First-principles data

According to r2SCAN molecular dynamics, a recoiling Ga atom in GaP (F-43m) (bonded to 4 P, 144-atom cell at 0 K, kicked along [-1 0.15 0.55], 46° from pointing at a bonded neighbour, on a line that passes 1.1 Å from the P atom 4.4 Å ahead, one trajectory after a recoil of 27.1 eV) has an excess potential energy over the defect-free crystal at t = 58.31 fs of 13.09 eV, an excess potential energy over the defect-free crystal at t = 85.65 fs of 17.47 eV, an excess potential energy over the defect-free crystal at t = 130.96 fs of 18.41 eV, an excess potential energy over the defect-free crystal at t = 196.35 fs of 19.09 eV, an excess potential energy over the defect-free crystal at t = 293.5 fs of 17.58 eV and an excess potential energy over the defect-free crystal at t = 436.8 fs of 17.58 eV.
According to HSE06 on r2SCAN geometries, a recoiling N atom in BN (F-43m) (bonded to 4 B, 184-atom cell at 0 K, kicked about 3° off [110], 33° from pointing at a bonded neighbour, on a line that passes 0.1 Å from the N atom 2.5 Å ahead, one trajectory after a recoil of 29.7 eV) (remark: not checked against measurements) has a maximum potential energy along the trajectory relative to the perfect crystal of 24.37 eV.
At the r2SCAN molecular dynamics level, a recoiling Sb atom in Sb2Te3 (tetradymite structure, bonded to 6 Te, 140-atom cell at 0 K, at r2SCAN+rVV10's lattice, kicked about 3° off [000-1], 49° from pointing at a bonded neighbour, on a line that passes 2.3 Å from the Sb atom 4.0 Å ahead, one trajectory after a recoil of 5.76 eV) shows an excess potential energy over the defect-free crystal at t = 8.04 fs of 0.11 eV, an excess potential energy over the defect-free crystal at t = 11.76 fs of 0.23 eV, an excess potential energy over the defect-free crystal at t = 15.55 fs of 0.39 eV, an excess potential energy over the defect-free crystal at t = 23.35 fs of 0.84 eV, an excess potential energy over the defect-free crystal at t = 35.91 fs of 1.76 eV and an excess potential energy over the defect-free crystal at t = 50.48 fs of 2.64 eV.